Within PBEsol, the NdCsS2(11-20) surface (R-3m) (film thickness 4.2 Å) is found to have a surface energy of 0.5 J/m^2. Within r2SCAN, the AlY3(111) surface (Pm-3m) (film thickness 8.2 Å) is found to have a surface energy of 1.1 J/m^2. Within vdW-DF-C09, Al3IrLa (I4mm) is found to have an average DOS within approximately ±0.2 eV of the Fermi level of 0.629 states/eV per atom. Within v2-sregTM, the point defect Sn_B in CuBC4N4 (P-43m) (1 of 4 replaced) is found to have a total magnetic moment per cell of 0.999 μB and a highest spin magnetic moment among all atomic sites of 0.120 μB. The point defect Te_As (site 4 of 4) in Al2Ga3PAs4 (P1) (1 of 12 replaced) was studied in r2SCAN, where its lattice constant a equals 4.011 Å, its unit-cell edge length b equals 5.675 Å, its cell length c equals 10.60 Å, its doped-site bond distance d_avg, averaged over the 4 nearest neighbours equals 2.702 Å and its lattice volume change on a per-atom basis equals 2.316 %. Within r2SCAN, the ScAsSe(001) surface (Pnma) (film thickness 18.1 Å) is found to have a conduction band minimum below the vacuum level of 4.7 eV. AuAg3Ti3 (Cmcm) was studied in PBEsol+DMFT, where its largest local d moment surviving at long times in the paramagnet equals 0.483 μB, its largest unscreened (instantaneous) d-shell local moment equals 1.718 μB and its mass enhancement m*/m equals 1.376. Sn6NiPd3 (P21/c) was studied in r2SCAN, where its lattice constant a equals 7.106 Å, its unit-cell edge length b equals 6.511 Å and its cell length c equals 10.90 Å.